Computed values

Mg2Rh2Zn (No. 127) | r2SCAN meta-GGA | imaginary part of the interband dielectric function at 3 eV 11 | imaginary part of the interband dielectric function at 5 eV 7.4
Sn2O3 (No. 148) | r2SCAN+rVV10 | VB1–VB2 splitting 2.06 eV
K2LiVBr6 (No. 12) | r2SCAN + spin-orbit coupling | m_orb(V) for M ∥ b -0.027 μ_B | orbital moment μ_L of V for spins parallel to [0.05 0 1] -0.036 μ_B
Cu4SbP10 (No. 160) | r2SCAN meta-GGA | DOS at E_F 0.20 per eV per atom
Nb6VPt (Pm-3) | r2SCAN meta-GGA | average volume per atom 17.3 Å³ per atom
C12H11Cl2MnN5O (Cc) | r2SCAN+rVV10 | electron effective mass m* parallel to the reciprocal axis a* 2.4 m₀ | electron effective mass along [010] 4.1 m₀ | c-axis electron effective mass 6.3 m₀
InVTe3 (No. 11) | r2SCAN+rVV10 | average volume per atom 29.2 Å³ per atom
CuPtCrO6 (No. 15) | r2SCAN+U | saturation magnetisation μ_0M_s 0.13 T | spin polarization ratio at the Fermi level -100 %
BeSb2F12 (No. 1) | r2SCAN+rVV10 | average Bader volume of Be 1.3 Å^3 | average Bader volume of Sb 8.4 Å^3 | average Bader volume of F 14.1 Å^3
NaCaAlCl6 (No. 149) | HSE06 hybrid DFT | calculated VBM–CBM gap 5.93 eV
Na4ZnAs2 (R-3m) | r2SCAN+rVV10 | calculated minimum vertical gap between the valence and conduction bands 1.15 eV
La2SeS2 (Immm) | r2SCAN+rVV10 | single-crystal elastic constant C11 93.4 GPa | single-crystal elastic constant C12 31.1 GPa | single-crystal elastic constant C13 32.2 GPa | single-crystal elastic constant C22 100 GPa | single-crystal elastic constant C23 41.3 GPa | single-crystal elastic constant C33 65.0 GPa